Simulation summary

1. CoIn2 in I4/mcm, (101) surface, 10.5 Å film: hybrid DFT (HSE06) work function 4.28 eV
2. PdAgSn2 (11-20) in P-3m1, d_slab = 10.4 Å: mBEEF work function 4.55 eV